DFT results

| formula | space group | theory | electronic density of states near the Fermi level (within about 0.2 eV) [states/eV per atom] |
|---|---|---|---|
| La2LiAuIn4 | Amm2, No. 38 | r²SCAN+SOC | 0.487 |